Simulation summary

Within r2SCAN, Cs2LiY(BH4)6 (Fm-3) is found to have an energy offset between the first and second valence bands of 0.00 eV.

Within r2SCAN+rVV10, monoclinic CH₄NaO₇P₂Sm (P2₁/c) is found to have an energy offset between the first and second valence bands of 0.00 eV.

orthorhombic Al₂SnO₅ (Cmcm) was studied in r2SCAN, where its energy offset between the first and second valence bands equals 0.00 eV.

GeSi (Pmma) was studied in r2SCAN, where its energy offset between the first and second valence bands equals 0.03 eV.

orthorhombic InSbS₃ (Pnma) was studied in r2SCAN+rVV10, where its energy offset between the first and second valence bands equals 0.00 eV.

Within r2SCAN+rVV10, monoclinic SnGe₂Se₆ (C2/c) is found to have an energy offset between the first and second valence bands of 0.01 eV.

Within r2SCAN, monoclinic NaAlSi₃O₈ (Pc) is found to have an energy offset between the first and second valence bands of 0.00 eV.

Within r2SCAN, RbNaZrO3 (C2/c) is found to have an energy offset between the first and second valence bands of 0.00 eV.

Within r2SCAN, BaTiF6 (R-3) is found to have an energy offset between the first and second valence bands of 0.00 eV.

monoclinic Cs₂TiBr₄Cl₂ (C2/m) was studied in r2SCAN+rVV10, where its energy offset between the first and second valence bands equals 0.10 eV.

Within r2SCAN, tetragonal Hg₃BeS₄ (I4̄2m) is found to have an energy offset between the first and second valence bands of 0.00 eV.

Within r2SCAN+rVV10, C22H28N2O4 (P-1) is found to have an energy offset between the first and second valence bands of 0.00 eV.

Li3HTe (Pm-3m) was studied in r2SCAN, where its energy offset between the first and second valence bands equals 2.59 eV.

Within r2SCAN, orthorhombic Zr₂ON₂ (Pnma) is found to have an energy offset between the first and second valence bands of 0.38 eV.

triclinic C₂₀H₁₄F₄I₂N₄O₂ (P1̄) was studied in r2SCAN+rVV10, where its energy offset between the first and second valence bands equals 0.22 eV.

orthorhombic YAuGeS₃ (Cmcm) was studied in r2SCAN, where its energy offset between the first and second valence bands equals 0.28 eV.